[DFT-HSE06] ordered Hf0.5Zr0.5O2 (#7), tungsten atom occupying a hafnium lattice site complexed with a magnesium atom occupying a hafnium lattice site, polar orthorhombic phase, Hf and Zr in alternate (001) planes, charge +1, spin 1/2, about C1 symmetry, nucleus: O with 1 Mg at 2.10 Å, 1 Hf at 2.28 Å and 1 Zr at 2.28 Å, with the most spin: N_p↑ − N_p↓ in the atom's PAW sphere = 0.696 electrons
[rev-vdW-DF2] (101)-oriented alpha-cristobalite SiO2 with 4.9 Q3 Si-OH surface sites per nm², band of the bend of OH bonded to Si (mixed with the Si-O stretch of OH bonded to Si; motion of the slab's own bonds; 5 modes per cell) at the reacting site after the step Sn-O-H* + HfCl4 → Sn-O-HfCl3* + HCl (earlier: SnCl4 binds at O-H and loses Cl as HCl, then H2O replaces the grafted group's Cl with OH, releasing HCl (three times)), 1.6 nm² cell (remark: such values missed their lab check in r2SCAN+rVV10; the product may have lower forms): mean harmonic wavenumber weighted by IR intensity = 873 cm^-1
[r2SCAN on r2SCAN+rVV10 geometries] (001)-oriented monoclinic HfO2 after surface hydroxylation (7.6 × 10¹⁴ OH/cm² in bridging sites), surface O atom (bonded to 2 Hf, and to Hf of the adsorbate; 0.2 Å below the adsorbate-free surface's top heavy atom) beside the adsorbed product of the step O-H* + (O)2Hf(NMe2)2* → (O)3Hf(NMe2)* + HNMe2 (earlier: Hf(NMe2)4 binds at O-H and loses NMe2 as HNMe2, then the grafted group loses NMe2 as HNMe2 to another O-H), coverage 0.95 per nm² (remark: the product may have lower forms): Bader effective charge of oxygen in the ground state = -1.32 e, Q_Bader of O (final state, incl. core-hole charge) = -0.80 e
[rev-vdW-DF2] atomic Cl adsorbate on the Si termination of NbSi2(10-12) after preadsorption of O to an areal density of 13.7 atoms/nm², 1.53 nm² cell (remark: the surface itself rearranges; the layer rearranges into a lower form than its reference; the layer has a lower arrangement that the search missed; may include a further rebuilding of the surface): smallest bond length between Cl of the adsorbate and Si of the surface = 2.02 angstrom
[PBEsol ΔSCF on r2SCAN geometries] Ge, substitutional sulfur complexed with substitutional arsenic, at the measured lattice, charge +1, atom: Ge with 1 S at 2.37 Å and 3 Ge at 2.43 to 2.47 Å, 2.4 Å from the defect (remark: such values missed their lab check; one k-point can split like atoms by about 0.3 eV; less sure, as charge may have moved towards the hole): Ge 2p BE shift vs. pristine crystal = 0.62 eV
[DFT-HSE06] missing oxygen atom near the interface of o-HfO2(100) on a-SiO2, 5.8 Å into the orthorhombic HfO2 from interface 1, at a site bonded to 3 Hf (remark: one site in one model; this method missed its lab check): (+1/0) charge transition level above the a-SiO2 VBM = 4.68 eV, depth of the (+1/0) defect level below the conduction band edge of amorphous SiO2 = 2.79 eV, position of the 0/-1 level above the valence-band top of orthorhombic HfO2 = 5.32 eV, depth of the (0/-1) trap level below the conduction band edge of orthorhombic HfO2 = 0.71 eV, (0/-1) charge transition level above the a-SiO2 VBM = 5.91 eV, depth of the (0/-1) defect level below the conduction band edge of amorphous SiO2 = 1.56 eV
[r2SCAN on HSE06 geometries] monoclinic O2Zr (#14), scandium atom occupying a zirconium lattice site complexed with a chlorine atom occupying an oxygen lattice site, charge +1, spin 1/2, on the O site with 3 Zr at a mean 2.09 Å, about C1 symmetry, nucleus: O with 4 Zr at 2.16 to 2.27 Å, 2.82 Å from the atom with the most spin (remark: this charge is never the stable one): ¹⁷O nuclear quadrupole coupling e²Qq/h = -0.89 MHz, Voronoi spin population of the atom = 0.024 electrons
[ωB97M-V/C-PCM//B3LYP-D4] OH⁻-induced splitting of In(OH)2(H2O)-AsH2 (InAs model cluster) at its In–As bond under aqueous conditions, 4 further explicit waters, etchant at 1 mol/L, hydrolysis (remark: this method missed its lab check; includes the metal's uptake of water; the metal may hold too few waters): ΔG of the reactant complex vs. separated reactants (25 °C) = -64.5 kJ mol⁻¹, G(TS1) − G(separated reactants) for In–As scission at 25 °C = 35.0 kJ mol⁻¹, ΔG(INT) relative to reactants at infinite separation, bond broken, no new group other than water on the metal, 25 °C = 30.0 kJ mol⁻¹, relative free energy of the second transition structure (H transfer) at 25 °C, with the sum of the isolated reactants set to zero = 44.1 kJ mol⁻¹, Gibbs free energy of the product complex relative to the separated reactants at 25 °C = -1.6 kJ mol⁻¹
[transition-state theory on HSE06//r2SCAN+rVV10 with r2SCAN+rVV10's prefactor] a single C adatom on monolayer WS2 (remark: the same calculation in r2SCAN+rVV10 missed its lab check on barriers; assumes that the spin changes freely along the path): hopping rate per path in the easiest direction at 25 °C = 0.12 s⁻¹, hopping rate per path in the easiest direction at 100 °C = 57 s⁻¹, hopping rate per path in the easiest direction at 250 °C = 65000 s⁻¹, hopping rate per path in the easiest direction at 400 °C = 3.2e+06 s⁻¹
[r2SCAN+rVV10//rev-vdW-DF2] dissociation of MoF5* into MoF4* and F* on the Si-terminated (112) surface of tetragonal MoSi2 precovered with 16.9 Si/nm², 1.24 nm² cell (remark: the same calculation in rev-vdW-DF2 missed its lab check on clean surfaces' barriers; the surface itself rearranges; the layer rearranges into a lower form than its reference; an adsorbed state may be short-lived; a ligand has nearly left the adsorbed molecule; the layer has a lower arrangement that the search missed; counts from the reactant's rearranged layer; no saddle, as the path falls straight to the products; the top lies below the separated reactants or products): peak energy of the proposed reaction pathway with respect to the adsorbed reactant = -0.04 eV
[r2SCAN on HSE06 geometries] rutile O2Ti (#136), molybdenum atom occupying a titanium lattice site, charge -1, spin 3/2, about D2h symmetry, nucleus: O with 3 Ti at 1.93 to 2.02 Å, 3.48 Å from the atom with the most spin, mean of 4 alike (remark: the sign means little, as η is near 1): ¹⁷O nuclear quadrupole coupling e²Qq/h = 1.31 MHz
[r2SCAN+rVV10] initially bare Nb(110), after adsorbing 13.0 F per nm², removal of one surface atom as NbF3(g), 0.92 nm² cell (remark: not checked against measurements; an upper bound): minimum removal energy over the sites sampled, any ligands coming from the surface = 8.15 eV
[r2SCAN+rVV10] 6L MoS2 with layer sequence AbA–BcB–AbA–CaC–AbA–BcB (bottom to top), sites lettered from the bottom, anions in capitals (remark: not checked against measurements): atom-averaged electrostatic potential of layer 5 minus that of layer 4 (counting from the bottom) = -55.6 mV, charge transfer (CT) in electrons from lower layer 4 to upper layer 5 = 1.78 ×10¹² cm⁻², atom-averaged electrostatic potential of layer 6 minus that of layer 5 (counting from the bottom) = -62.3 mV, charge transfer (CT) in electrons from lower layer 5 to upper layer 6 = 1.82 ×10¹² cm⁻²
[LDA + Kubo-Greenwood on PBEsol geometries] amorphous-phase Ti72W18N10, melt-quenched, atoms at rest (remark: the same calculation in r2SCAN missed its lab check on glasses; a learned potential made the glass): ρ_0 = 147 micro-ohm cm
[r2SCAN+rVV10//rev-vdW-DF2] Al(N(CH3)2)3Cl → Al(N(CH3)2)3 + Cl (all species adsorbed, Ni2Al3(10-11), Al termination) (remark: this method puts whole depositions too far uphill): reaction energy for separately adsorbed reactants and products = -0.28 eV
[DFT-HSE06] AlN, lithium atom occupying an aluminum lattice site complexed with a hafnium atom occupying an aluminum lattice site, charge 0, spin 1/2, about C1 symmetry, nucleus: N with 4 Al at 1.88 to 1.90 Å, 2.91 Å from the atom with the most spin (remark: the sign means little, as η is near 1): ¹⁴N nuclear quadrupole coupling constant = 0.11 MHz, EFG asymmetry (V_xx − V_yy)/V_zz = 0.97
[HSE06 on r2SCAN geometries] amorphous In-Zn-O with In:Zn = 1:2, In atom (bonded to 4 O and 1 H; to 4 O without the defect; 1.86 Å from the defect) at an O vacancy holding two H (charge +2; as one H on metal and a hydroxyl; the missing O was bonded to 1 In and 3 Zn; nearest metals Zn at 1.7 Å, In at 1.9 Å, Zn at 2.2 Å, Zn at 2.7 Å and In at 3.3 Å) (remark: such values missed their lab check, which had only other elements; a learned potential made the glass): C_Q (e²qQ/h) of ¹¹⁵In = -181 MHz
[LAK on r2SCAN geometries] amorphous In-Ga-O with In:Ga = 1:5, O atom (bonded to 3 Ga; 3.01 Å from the defect) at interstitial H (charge -1; as a hydroxyl; nearest metals Ga at 2.6 Å, In at 2.7 Å, Ga at 2.8 Å, Ga at 2.9 Å and Ga at 3.2 Å) (remark: such values missed their lab check; a learned potential made the glass; metals trap two of the electrons, and in HSE06 such forms are almost never as stable as charge +1; includes a lasting rearrangement of the glass): ¹⁷O quadrupole coupling C_Q (eQV_zz/h) = 5.36 MHz
[DD-RSH-CAM] tetragonal perovskite BaO3Ti, strontium atom occupying a barium lattice site (remark: the perfect host is probably unstable at 0 K; this charge state isn't settled): nearest-neighbor Sr-O distance (charge state +2) = 2.51 angstrom, Δr(Sr) from the lattice site, q = +2 = 0.18 angstrom
[r2SCAN with HSE06 band edges] cubic O3SrTi (#221), cobalt atom occupying a titanium lattice site (remark: this method missed its lab check): most positive thermodynamically stable charge state = 3 e
[PBE0-D4//rev-vdW-DF2] solid C6H18Cl2NSbSi2 (SMILES C[Si](C)(C)[N]([Sb]([Cl])[Cl])[Si](C)(C)C), molecular crystal, space group P-1, 4 formula units per primitive cell (remark: the same calculation in rev-vdW-DF2 missed its lab check on differences between like compounds): E_sub (no ZPE or thermal corrections) = 96.9 kJ mol⁻¹, molar enthalpy of sublimation at T = 298 K, taken as the electronic sublimation energy minus 2RT = 91.9 kJ mol⁻¹, D4 London dispersion contribution to the sublimation energy (no vibrations) = 103.4 kJ mol⁻¹
[RPBE ΔSCF on r2SCAN+rVV10 geometries] H-covered Ru(0001) (θ = 1 ML, fcc sites), Hf atom (in C8H21HfO4; bonded to 4 O, and to 3 Ru of the surface) of reacted Hf(OEt)4 (turned into C8H21HfO4 (with H from the slab, on Ru)), coverage 0.63 per nm² (remark: its lab check passed, but had no case like this; its calibration, in a metal, may not carry over; other products may be lower; less sure for a transition metal in a compound): Hf 4f7/2 core-level binding energy (CLBE, Fermi-level reference, aligned to one measured peak) = 15.40 eV
[DFT (LDA)] bilayer of GaSe-type Ga2SeTe (Se-Ga-Ga-Te from the bottom) on ZrSe2 midway between AbC AccA and AbC BaaB stacking, sites lettered from the bottom, anions in capitals, strained to a common lattice (remark: not checked against measurements; rough, as the gap is nearly or fully closed): energy relative to AbC AccA stacking = 24.78 meV per unit cell, spacing of the atomic planes bounding the van der Waals gap = 3.093 angstrom, potential step (top vacuum minus bottom vacuum) = 507.8 mV
[RPBE//r2SCAN+rVV10] initially bare Si0.5Ge0.5(100)-p(2×2) with buckled dimers after adsorption of 13.1 O per nm², reaction H2O(g) → O(surface) + H2(g), 1.23 nm² cell (remark: r2SCAN+rVV10 missed its lab check on metals; a rebuilt layer, which a real surface needn't reach; one random arrangement of the alloy): mean reaction energy between zero coverage and this coverage = -1.21 eV